First-principles data

We ran PET-OMat-S (machine-learned potential) on Pd5Al (space group P4/mmm) and found that its V/N is 15 A^3/atom.

When rhombohedral Y-Ag-In-Ga compound Y4Ag2InGa (space group R-3m) is calculated with LDA, the density of states N(E) averaged over approximately E_F ± 0.2 eV is 0.868 states/eV per atom.

We ran HSE06 on cubic sodium silver aluminum fluoride (NaAg2AlF6) (space group Fm-3m) (at 6 gigapascals) (remark: doubtful: two programs disagree under PBEsol) and found that its hole effective mass (harmonic mean over directions) is 3.117 mₑ.

When triclinic C4H4GaI3N2 (space group P-1) ((010) biaxial strain, ε = -1.2%) is calculated with r²SCAN+D3(BJ), the maximum distance from C to its first-shell neighbors is 1.083 Å.